First-principles data

Compound, Symmetry, Functional, G [GPa], Modulus of elasticity [GPa]
Y3AlN, "Pm-3m, no. 221", PBEsol, 71, 171
Ca3Pd2Zn2P4, P-3m1, r²SCAN, 42, 107
V2WRe, "Fm-3m, no. 225", r²SCAN, 122, 320
Ta2Fe3Ga, P63/mmc, r²SCAN, 106, 268
Ti5Si2Sb, "I4/mcm, no. 140", PBEsol, 84, 210
In3Te2, R-3m, r2SCAN+rVV10, 20, 51
Y2TeSe2, "Pnma, no. 62", r2SCAN+rVV10, 31, 81
TaReSi, "Ima2, no. 46", r²SCAN, 124, 323
InMoO4, "Cmmm, no. 65", r²SCAN, 87, 229
BaAu2O4, "I4_1/a, no. 88", r²SCAN, 34, 92
Ga4SnO8, "C2/m, no. 12", r2SCAN+rVV10, 73, 191
W3Al2Si4, "C2, no. 5", r²SCAN, 155, 376
Y5Pd2Te2, Cmce, PBEsol, 22, 60
LaPd3Pt2, "Cmmm, no. 65", LDA, 71, 189
In4SnSe8, "P-4, no. 81", r2SCAN+rVV10, 15, 38
HoCo2Ga3, "Cmcm, no. 63", r²SCAN, 54, 139
2H-BaNiO3, P63/mmc, r2SCAN+U+rVV10, 33, 91
TiPo, P63/mmc, r²SCAN, 28, 72
Li2Mg6Cu, "P-3m1, no. 164", r²SCAN, 28, 68
ZnAlPSe, "Pmn2_1, no. 31", r2SCAN+rVV10, 40, 102
K2VS2F, P-3m1, r²SCAN, 29, 74
VFe3Al2, "Cmmm, no. 65", r²SCAN, 91, 214
Dy4As3S, "I4/mmm, no. 139", r²SCAN, 62, 151
SrCa2O3, P-3m1, r²SCAN, 72, 176